Calculated properties

| Formula | System | Theory | Remark | Result |
|---|---|---|---|---|
| β-Si3N4(0001) with 6.0 NH2 and 6.0 NH per nm² | band of the Si-N stretch of NH2 bonded to Si (2 modes per cell) at the reacting site after the step N-H* + HfCp(NMe2)3 → N-Hf(C5H5)(NMe2)2* + HNMe2, 1.5 nm² cell | PBEsol | the product may have lower forms | mean length of the stretching bonds 1.727 Å |
| low-cristobalite SiO₂(101) (single-silanol coverage: 4.9 nm⁻²) | band of the Sn-O stretch of OH bonded to Sn (the higher in wavenumber of 2 such; one mode per cell) at the reacting site before the step Sn-O-H* + HfCl4 → Sn-O-HfCl3* + HCl (earlier: SnCl4 binds at O-H and loses Cl as HCl, then H2O replaces the grafted group's Cl with OH, releasing HCl (three times)), A_cell = 1.6 nm² | rev-vdW-DF2 | - | mean length of the stretching bonds 1.978 Å |
| pristine Mo(110) slab | band of the symmetric Mo-C stretch of C bonded to two C and two Mo (mixed with the symmetric Mo-C stretch of CH bonded to two C and two Mo; skeletal bend at CH bonded to two C and two Mo; one mode per cell) at the reacting site after the step C5H5* → C5H4* + H* (earlier: Cp is adsorbed alone), A_cell = 1.1 nm² | PBEsol | the product may have lower forms | mean length of the stretching bonds 2.273 Å |
| adsorbate-free monoclinic ZrO₂(-111) | band of the antisymmetric C-H stretch of CH3 bonded to N (the higher in wavenumber of 2 such; one mode per cell) at the reacting site after the step SiMe3(NMe2) → SiMe3* + NMe2*, A_cell = 1.3 nm² | r2SCAN+rVV10 | the product may have lower forms | mean length of the stretching bonds 1.095 Å; Cartesian force constant between the bond's two atoms (along the bond) 29.2 eV/Å² |